Mn6Zn2CN [Fm-3m, No. 225] was studied in hybrid DFT (HSE06), where its computed band gap equals 0.00 eV. Within hybrid DFT (HSE06), ZrNbSi2O7 [C2, No. 5] (on the lattice of ZrVSi2O7) (remark: doubtful: a missing or small moment may come from starting with too little spin, or none) is found to have a density of states within about 0.4 eV of the Fermi level of 0.242 states/eV per atom.